First-principles data

compound; space group; system; functional; remark; mean Fermi velocity vF [×10⁵ m/s]
Ga5Ni; I4/mcm; structure optimized with r2SCAN; LAK; -; 9.11
MgAl2; I41/amd; r2SCAN structure; hybrid DFT (HSE06); -; 13.3
As2HfNi4; P42/mnm; structure optimized with r2SCAN; hybrid DFT (HSE06); -; 4.17
HfRh3; Pm-3m; structure optimized with r2SCAN; r²SCAN + SOC; -; 5.59
PPt5Zn; P4/mmm; structure optimized with r2SCAN; hybrid DFT (HSE06); -; 7.10
GeHfIr; Pnma; r²SCAN geometry, b < a < c setting; DFT (r2SCAN); -; 3.07
LiC6; P6/mmm; r2SCAN structure; DFT (PBEsol); -; 8.51
Ir3La; R-3m; structure optimized with r2SCAN; LAK; -; 2.90
Mg2PdSr; Cmcm; structure optimized with r2SCAN, axes chosen so that b > c > a; DFT (PBEsol); -; 6.21
Cu4NaS4; P-3m1; structure optimized with r2SCAN; DFT (r2SCAN); -; 4.66
β-AsPd2; -; structure optimized with r2SCAN; DFT (r2SCAN); -; 4.88
Cu2Te2Tl; I4/mmm; structure optimized with r2SCAN; LAK; -; 5.92
CoGe2Lu; Cmcm; structure optimized with r2SCAN, axes chosen so that b > c > a; hybrid DFT (HSE06); -; 7.94
BaSb2; P21/m; r²SCAN geometry, b < a < c setting; DFT (PBEsol); without dispersion, so weakly bound layers or chains may lie too far apart; 4.07
Ba4Bi3; I-43d; structure optimized with r2SCAN; hybrid DFT (HSE06); without dispersion, so weakly bound layers or chains may lie too far apart; 2.44
theta-Ni2Si; P63/mmc; structure optimized with r2SCAN; DFT (PBEsol); the lattice has imaginary phonons at 295 K in one or more functionals; 5.10